Measurements on undoped YNbO4 (C2/c) find a band gap of 4.1 eV. We ran r2SCANh on a neutral H interstitial in YNbO4 [P2/c] (24-atom cell) and found that its calculated widest DOS gap near the Fermi level E_F is 3.723 eV, its calculated HOMO-LUMO energy gap ΔE_HL is 0.756 eV, its net spin magnetisation per cell is 1 Bohr magnetons and its maximum local spin moment is 0.666 Bohr magnetons.